| compound | symmetry | functional | bulk modulus [GPa] |
|---|---|---|---|
| CuSiBO4 | I-4 | r2SCAN+U | 138 |